At the r2SCAN+rVV10 level, the reaction W-O + HF → W-F + H-O of one molecule with one W-O bond in WO3 in the amorphous state (at one 1.94 Å bond picked as typical, with the attacked W bonded to 6 O, and the leaving O to 2 W at an angle of 121° to the bond, before the molecule comes) (remark: a learned potential made the glass; its cells are open ones, with large voids) shows a Bader charge on W at the site of attack of 3.04 e and a partial charge (Bader) on the leaving O of -1.03 e.